Simulation summary

With HSE06 on r²SCAN+rVV10 geometries, we obtain for Mg-Ge co-doped h-BN-like GaN (25% Mg, 25% Ge of cation sites), constrained to be planar (stress-free, Ga₂₄Mg₁₂Ge₁₂N₄₈ SQS supercell, one configuration) (remark: not checked against measurements) a VBO vs. wurtzite phase, anion-site alignment of 0.33 eV and a shift of the conduction band minimum from its wurtzite-phase value, referenced to the anions of -0.17 eV.